Simulation summary

trigonal lithium strontium orthosilicate (space group No. 152) by r2SCAN shifted to the HSE06 gap → static refractive index n(0) 1.65, ε_∞ 2.73, index of refraction n for 589 nm light 1.67, double refraction at long wavelengths 0.003, birefringence at a wavelength of 589 nm 0.003, reciprocal dispersive power 67
tetragonal Fe₃VSe₄ (space group No. 81) by r2SCAN shifted to the HSE06 gap → static refractive index n(0) 3.08, ε_∞ 9.47, index of refraction n for 589 nm light 4.15, double refraction at long wavelengths 0.004, birefringence at a wavelength of 589 nm 0.357, optical absorption edge at 1 μm⁻¹ (direct transitions only) 1.68 eV
monoclinic ordered Cd₀.₅Zn₀.₅Te (space group No. 8) by r2SCAN+rVV10 shifted to the HSE06 gap → static refractive index n(0) 2.71, ε_∞ 7.36, index of refraction n for 589 nm light 3.07, double refraction at long wavelengths 0.018, birefringence at a wavelength of 589 nm 0.037, optical absorption edge at 1 μm⁻¹ (direct transitions only) 1.91 eV
monoclinic titanium pyroarsenate (space group No. 15) by r2SCAN shifted to the HSE06 gap → static refractive index n(0) 1.92, ε_∞ 3.68, index of refraction n for 589 nm light 1.96, double refraction at long wavelengths 0.078, birefringence at a wavelength of 589 nm 0.089, reciprocal dispersive power 27
rhombohedral Al4C3 (space group R-3m) by r2SCAN shifted to the HSE06 gap → static refractive index n(0) 2.61, ε_∞ 6.81, index of refraction n for 589 nm light 2.73, double refraction at long wavelengths 0.187, birefringence at a wavelength of 589 nm 0.227, optical absorption edge at 1 μm⁻¹ (direct transitions only) 3.69 eV; vs experiment: refractive index 2.7 (hexagonal, at 589 nm)
triclinic C₉H₁₀AgClN₆O₄ (space group No. 2) by r2SCAN+rVV10 shifted to the HSE06 gap → static refractive index n(0) 1.69, ε_∞ 2.87, index of refraction n for 589 nm light 1.73, double refraction at long wavelengths 0.255, birefringence at a wavelength of 589 nm 0.277, reciprocal dispersive power 29
orthorhombic NaMg₂InF₈ (space group No. 65) by r2SCAN shifted to the HSE06 gap → static refractive index n(0) 1.40, ε_∞ 1.97, index of refraction n for 589 nm light 1.41, double refraction at long wavelengths 0.015, birefringence at a wavelength of 589 nm 0.016, reciprocal dispersive power 97
triclinic AgI₂ (space group No. 2) by r2SCAN+rVV10 shifted to the HSE06 gap → static refractive index n(0) 3.00, ε_∞ 9.02, index of refraction n for 589 nm light 3.00, double refraction at long wavelengths 2.132, birefringence at a wavelength of 589 nm 2.307, optical absorption edge at 1 μm⁻¹ (direct transitions only) 1.57 eV